Simulation summary

Ga₃B₂P₅ (R3m, No. 160) by r2SCAN => volume 16.7 Å³ per atom